Calculated properties

amorphous silicon lanthanum germanium oxide (Si0.57La0.37Ge0.06O1.815) by r2SCAN with HSE06's shift (remark: a learned potential made the glass) => n(633 nm) 1.744
a-Si0.268C0.561N0.171:H (18 at.% H, 2.382 g/cc) by r2SCAN+rVV10 (remark: a learned potential made the glass) => tensile modulus 192 GPa, average coordination number Z 3.47, average nearest-neighbor bond length 1.699 Å, energy of formation ΔE_f -0.0222 eV atom⁻¹, pressure -0.46 GPa
amorphous aluminum hafnium magnesium oxide (Al0.38Hf0.33Mg0.29O1.52) by r2SCAN with HSE06's shift (remark: a learned potential made the glass) => computed Tauc-plot optical bandgap 5.68 eV, n(633 nm) 1.846
a-IGTO (In:Sn:Ga = 51:35:14) by r2SCAN (remark: a learned potential made the glass) => zero-frequency dielectric constant 14.5
amorphous Bi46W40Te14 oxide by r2SCAN+rVV10 (remark: a learned potential made the glass) => density 7.014 g/cm3, tensile modulus 39.7 GPa, mean coordination of the cations 5.29, average nearest-neighbor bond length 2.115 Å, energy of formation ΔE_f -1.80 eV atom⁻¹
amorphous lanthanum tantalum aluminum oxide (La0.44Ta0.31Al0.25O1.81) by r2SCAN (remark: a learned potential made the glass) => zero-frequency dielectric constant 19.1
amorphous titanium silicon tantalum oxide (Ti0.54Si0.38Ta0.08O2.04) by r2SCAN+rVV10 (remark: a learned potential made the glass) => density 3.590 g/cm3, tensile modulus 84.4 GPa, mean coordination of the cations 4.78, average nearest-neighbor bond length 1.816 Å, energy of formation ΔE_f -3.12 eV atom⁻¹
amorphous Al77La23 oxynitride with 24% N by r2SCAN (remark: a learned potential made the glass) => zero-frequency dielectric constant 13.4
amorphous Si62C23N10B5 at 2.486 g/cm³ by r2SCAN+rVV10 (remark: a learned potential made the glass) => tensile modulus 170 GPa, average nearest-neighbor bond length 2.044 Å, energy of formation ΔE_f 0.0751 eV atom⁻¹, pressure -5.0 GPa
a-Se-Sb-Sn (27 at.% Sb and 8 at.% Sn, balance Se) by r2SCAN (remark: a learned potential made the glass) => zero-frequency dielectric constant 22.8
amorphous silicon aluminum oxide (Si0.61Al0.39O1.805) by r2SCAN with HSE06's shift (remark: a learned potential made the glass) => computed Tauc-plot optical bandgap 6.43 eV, n(633 nm) 1.515
amorphous hafnium magnesium zirconium oxide (Hf0.46Mg0.36Zr0.18O1.64) by r2SCAN with HSE06's shift (remark: a learned potential made the glass) => computed Tauc-plot optical bandgap 5.45 eV, n(633 nm) 1.997
a-SiMgON (24.8 at.% Si, 19.5 at.% Mg, 29 at.% O and 26.7 at.% N) by r2SCAN+rVV10 (remark: a learned potential made the glass) => density 2.894 g/cm3, tensile modulus 152 GPa, mean coordination of the cations 4.33, average nearest-neighbor bond length 1.885 Å, energy of formation ΔE_f -2.07 eV atom⁻¹
amorphous indium tin tungsten gallium oxide (In0.5Sn0.25W0.18Ga0.07O1.895) by r2SCAN with HSE06's shift (remark: a learned potential made the glass) => computed Tauc-plot optical bandgap 3.10 eV, n(633 nm) 2.063
amorphous aluminum silicon hafnium oxide (Al0.58Si0.37Hf0.05O1.71) by r2SCAN+rVV10 (remark: a learned potential made the glass) => density 3.061 g/cm3, tensile modulus 106 GPa, mean coordination of the cations 4.32, average nearest-neighbor bond length 1.759 Å, energy of formation ΔE_f -3.11 eV atom⁻¹
amorphous Si-doped SnO2 (24 cation % Si) by r2SCAN+rVV10 (remark: a learned potential made the glass) => density 5.426 g/cm3, tensile modulus 102 GPa, mean coordination of the cations 5.36, average nearest-neighbor bond length 1.988 Å, energy of formation ΔE_f -1.97 eV atom⁻¹
amorphous In45Sn27W16Ga12 oxide by r2SCAN with HSE06's shift (remark: a learned potential made the glass) => computed Tauc-plot optical bandgap 3.10 eV, n(633 nm) 2.052
amorphous aluminum silicon oxide (Al0.63Si0.37O1.685) by r2SCAN+rVV10 (remark: a learned potential made the glass) => density 2.808 g/cm3, tensile modulus 107 GPa, mean coordination of the cations 4.28, average nearest-neighbor bond length 1.740 Å, energy of formation ΔE_f -3.09 eV atom⁻¹
a-SiAlBON (25.6 at.% Si, 6.6 at.% Al, 6.6 at.% B, 41.6 at.% O and 19.6 at.% N) by r2SCAN+rVV10 (remark: a learned potential made the glass) => density 2.503 g/cm3, tensile modulus 111 GPa, mean coordination of the cations 3.85, average nearest-neighbor bond length 1.659 Å, energy of formation ΔE_f -2.24 eV atom⁻¹
amorphous aluminum tin indium gallium oxide (Al0.35Sn0.31In0.2Ga0.14O1.655) by r2SCAN (remark: a learned potential made the glass) => zero-frequency dielectric constant 11.5
amorphous boron aluminum silicon oxide (B0.59Al0.21Si0.2O1.6) by r2SCAN+rVV10 (remark: a learned potential made the glass) => density 2.081 g/cm3, tensile modulus 39.8 GPa, mean coordination of the cations 3.46, average nearest-neighbor bond length 1.523 Å, energy of formation ΔE_f -2.73 eV atom⁻¹
a-Se-Ge-Sb (38 at.% Ge and 19 at.% Sb, balance Se) by r2SCAN with HSE06's shift (remark: a learned potential made the glass) => n(1550 nm) 4.043
amorphous Al63Y16Si14Hf7 oxide by r2SCAN (remark: a learned potential made the glass) => zero-frequency dielectric constant 9.83
amorphous Bi21La19W11Te49 oxide by r2SCAN with HSE06's shift (remark: a learned potential made the glass) => computed Tauc-plot optical bandgap 3.77 eV, n(633 nm) 2.131